Computed values

Crystal; Symmetry; Case; Functional; Net magnetic moment [μB/atom]
Co₃GePd₃Si₂; P-6; spins alternating (0001) planes; GGA-PBEsol; 0.0